r²SCAN predicts that Sc4W2Ge3C3 [C2/c] has a principal EFG component Vzz at the W site of 7.45 ×10²¹ V/m² and a W-site field-gradient asymmetry parameter of 0.59.
r²SCAN predicts that Ho₄Ni₂InGe₄ (holmium nickel indium germanide) [C2/m, #12] has a principal EFG component Vzz at the Ni site of -2.64 ×10²¹ V/m², a Ni-site field-gradient asymmetry parameter of 0.53, a magnitude of CQ(Ni) of 10.4 MHz, a highest Ni NQR frequency of 5.42 MHz, a principal EFG component Vzz at the In site of -7.89 ×10²¹ V/m² and an In-site field-gradient asymmetry parameter of 0.49.